DFT results

## amorphous SiO2 surface bearing 4.1 OH groups per nm², reaction O-H* + Hf(OtBu)4 → O-Hf(OtBu)3* + tBuOH (Hf(OtBu)4 = tetrakis(tert-butoxo)hafnium) at a full inhibitor layer of butylphosphonic acid (bound by BuPO3H2 + OH* → PC4H10O3* + H2O; 3.4 per nm²), less one molecule per cell,, 1.45 nm² surface unit cell, gas-phase pressure of 10 Pa
transition-state theory on rev-vdW-DF2//r2SCAN+rVV10 results
remark: not checked against measurements; from a constrained structure, not a true saddle; one patch of a glass that a learned potential made; the slab has a lower form; with estimated vibrations
log10 of the first-order rate constant for reaction of the adsorbed species, in s⁻¹, at 250 °C: -6.7

## amorphous Al2O3 surface bearing 7.2 OH groups per nm², reaction Mo(CO)6 → Mo(CO)5* + CO at a full inhibitor layer of ethanethiol (bound by EtSH + OH* → C2H5S* + H2O; 4.5 per nm²), less one molecule per cell,, 1.11 nm² surface unit cell, gas-phase pressure of 10 Pa
transition-state theory on HSE06-D3(BJ)//r2SCAN+rVV10 results
remark: not checked against measurements; one patch of a glass that a learned potential made; the slab has a lower form; with estimated vibrations
log10 of the first-order rate constant for reaction of the adsorbed species, in s⁻¹, at 250 °C: -0.4

## amorphous HfO2 with 6.7 OH per nm², reaction [C2H3O2]* + Hf(OtBu)4 → OtBu* + [C2H3O2]Hf(OtBu)3* (Hf(OtBu)4 = tetrakis(tert-butoxo)hafnium) at a full inhibitor layer of acetic acid (bound by AcOH + OH* → C2H3O2* + H2O; 6.7 per nm²), less one molecule per cell,, 1.19 nm² cell, gas at 10 Pa
transition-state theory on ωB97M-V//r2SCAN+rVV10 results
remark: not checked against measurements; crowded by its periodic images; from a constrained structure, not a true saddle; one patch of a glass that a learned potential made; other bonds change too; with estimated vibrations
log10 of the first-order rate constant for reaction of the adsorbed species, in s⁻¹, at 250 °C: -3.0

## bare Ru(0001), reaction TiCl4 → TiCl3* + Cl* at a full inhibitor layer of aniline (bound by aniline → C6H6N* + ½ H2; 1.9 per nm²), less one molecule per cell,, 1.57 nm² cell, gas at 10 Pa
transition-state theory on rev-vdW-DF2//r2SCAN+rVV10 results
remark: not checked against measurements; from a constrained structure, not a true saddle; other bonds change too; with estimated vibrations
log10 of the first-order rate constant for reaction of the adsorbed species, in s⁻¹, at 250 °C: 12.9

## amorphous Si3N4 with 4.3 NH2 and 4.3 NH per nm², reaction N-H* + HfCp2Cl2 → N-Hf(C5H5)2Cl* + HCl (HfCp2Cl2 = dichlorobis(cyclopentadienyl)hafnium) at a full inhibitor layer of acetic acid (bound by AcOH + NH2* → C2H3O2* + NH3; 4.3 per nm²), 1.16 nm² cell, gas at 10 Pa
transition-state theory on rev-vdW-DF2//r2SCAN+rVV10 results
remark: not checked against measurements; a higher saddle may lie on the way; a spectator ligand has slipped on or left its metal; its edge-sharing tetrahedra may be unusually reactive; one patch of a glass that a learned potential made; the slab has a lower form; with estimated vibrations
log10 of the first-order rate constant for reaction of the adsorbed species, in s⁻¹, at 250 °C: -23.6